Calculated properties

The neutral point defect V_Ti (site 1 of 3) in Ti₅Ta₂Pd in Fmm2, #42 (32-atom cell) was studied in r2SCAN, where its density of states within about 0.4 eV of the Fermi level equals 1.275 states/eV per atom.
B substituting for N in RuN2 in Pnnm (1 in 16) was studied in PBEsol, where its density of states within about 0.4 eV of the Fermi level equals 0.427 states/eV per atom.
Within PBEsol, Zr₅Pb₃ in P6₃/mcm, #193 is found to have a density of states within about 0.4 eV of the Fermi level of 0.718 states/eV per atom.
The point defect Ta_Nb (16-fold site) in columbium in P6₃/mmc, #194 (1 in 36) was studied in r2SCAN+rVV10+SOC, where its density of states within about 0.4 eV of the Fermi level equals 0.799 states/eV per atom.